Calculated properties

## Cu₂O (Pn3̄m), interstitial arsenic atom
DD-RSH-CAM results
remark: this charge state isn't settled
distance from the As atom to its nearest neighbour, Cu (charge +2): 2.33 Å